Cs3BrI2 (space group Cmmm), neutral Cs vacancy (next to 4 Br, 6 Cs and 4 I), 24-atom cell, from the pure elements; GGA-PBEsol; formation energy E_f 3.9 eV
titanium(III) chloride, sheet; GGA-PBE; largest on-site spin moment 0.847 μ_B
wurtzite zinc(II) selenide (10-10) surface, 3.5 Å film; DFT-LDA; ionization potential (IP) 5.9 eV [lab value: ZnSe (phase not stated): ionisation energy 6.82 eV (photothreshold)]
molybdenum diphosphide (100) surface (space group C2/m), 7.4 Å film; GGA-PBEsol; E_surf 1.8 J m-2
Al3In (100) surface (space group I4/mmm), 8.4 Å film; r2SCAN meta-GGA; work function φ 4.3 eV
silicon(IV) sulfide, Cl_{S} in a sheet, 1 in 24; PBE+D4; work function φ 3.8 eV
HfTiV2O8 (space group C222); GGA-PBEsol; density 5.454 g/cm³; mean distance to the closest neighbouring atom 1.916 Å; a 5.350 Å; cell length b 9.696 Å; c 5.356 Å; average nearest-neighbor distance around Ti (CN = 6) 1.956 Å
ferroelectric LiNbO3 (space group R3c), Hf substituting for Nb, 1 in 8; GGA-PBEsol; largest on-site spin moment 0.094 μ_B
TaMoSSe3 (space group P3m1), neutral Se vacancy (site 2 of 3), 24-atom cell; optB88-vdW (remark: doubtful); DOS near E_F (about ±0.4 eV) 0.228 states/eV per atom
zinc-blende boron nitride (110) surface, 3.8 Å film; MS2 (remark: doubtful: it includes the strain energy of another functional's geometry); E_surf 3.3 J m-2
GaAlInP3 (11-20) surface (space group P3m1), 5.9 Å film; GGA-PBEsol; E_surf 0.9 J m-2
D03 TaW3 (110) surface, 4.5 Å film; PET-OMat-S (machine-learned potential); E_surf 2.9 J m-2
AlIn3P2AsSb (space group Pm), Zn_{In} (next to 1 As, 1 P and 2 Sb), 8.33% Zn; GGA-PBEsol; theoretical energy gap between occupied and unoccupied states 0.000 eV
La3YO6 (space group P3m1), F_{O} (site 4 of 6), 1 in 18; GGA-PBEsol; theoretical max. energy gap near E_F 3.781 eV; theoretical energy gap between occupied and unoccupied states 0.000 eV
Ta3B2 (space group P4/mbm); GGA-PBE; E_f -0.7 eV per atom
BeZn3S4 (space group R3m), neutral Zn_{Be}, 32-atom cell, from the pure elements; GGA-PBE (remark: doubtful: it includes the strain energy of another functional's geometry); formation energy E_f 0.3 eV